DFT results

crystal & symmetry & system & method & remark & result \\
\hline
Pt$_{5}$AlSn & P4/mmm, tetragonal & - & LDA (VWN) & - & calculated band-gap energy 0.00 eV \\
VCrPt$_{4}$ & Pmmm, orthorhombic & -1.5% uniaxial strain along [010] & hybrid DFT (HSE06) & doubtful: the cells may be in different spin or electronic states, so their differences needn't come from the stated change & magnetic moment 0.74 μB/atom \\
MgHg$_{2}$ZnSeTe$_{3}$ & Cm, monoclinic & - & PET-OMat-S (machine-learned potential) & - & cell volume per atom 32.6 Å³/atom \\
Ga$_{2}$AlN$_{2}$As & P3m1, trigonal & - & revTPSS & - & DOS near E$_{F}$ (about ±0.4 eV) 0.124 states/eV per atom \\
CsY2TlSe4 & P-6m2 & - & DFT (r2SCAN) & without LO-TO splitting & highest Γ-point phonon frequency 229 cm^-1 \\
Cd$_{3}$MgSeTe$_{3}$ & Pmm2, orthorhombic & - & DFT (PBEsol) & without LO-TO splitting & highest Γ-point phonon frequency 255 cm^-1 \\
V2MoO8 & Cmm2 & +2% uniaxial strain along [001], other dimensions held & CHGNet 0.3.0 (machine-learned potential) & - & E$_{strain}$ 0.897 meV/atom; uniaxial stress (+ tensile, − compressive) 0.917 GPa \\
Ba$_{2}$InGaO$_{5}$ & Ima2, orthorhombic & - & DFT (r2SCAN) & doubtful & total (electronic + ionic) dielectric constant 16.5 \\